DFT results

compound; space group; case; functional; remark; result
monoclinic tantalum niobium oxide TaNbO5; #6; -1% [001] uniaxial strain; LDA; doubtful; calculated band-gap energy 1.97 eV
cubic BaAl2 intermetallic; #227; -; r2SCAN+SOC; -; density of electronic states g(E) within roughly 0.2 eV on either side of the Fermi level 0.519 states/eV per atom
orthorhombic AlB2N3; #36; biaxially strained by +0.8% in the (010) plane; r2SCAN; -; "distance from B to its farthest first-shell neighbor 1.653 Å; relative change in the (010) interplanar spacing -0.374 %"
tetragonal barium indium silicide BaIn4Si3; #123; +0.8% [100] uniaxial strain; PBE; -; "unit cell dimension c 9.289 Å; crystallographic density Dx 5.346 g/cm³; mean nearest-neighbor separation 2.872 Å; shortest bond length from Ba to its first coordination sphere 3.576 Å; distance from Ba to its farthest first-shell neighbor 3.800 Å; mean strain normal to the load axis -0.339 %"
TiNbGe2Si2; C2; -; optB88-vdW; -; E_f -0.28 eV per atom
hexagonal indium gallium selenide InGaSe2; #187; -; revPBE+D3(BJ); without LO-TO splitting; top zone-centre optical mode 298 1/cm
monoclinic In2B3N3P2; #8; -; PET-OMat-S (machine-learned potential); -; mean atomic volume 11.9 Å3/atom
cubic perovskite NiKF3; -; biaxially strained by +1.5% in the (001) plane; SevenNet-l3i5 (machine-learned potential); -; mean atomic volume 13.8 Å3/atom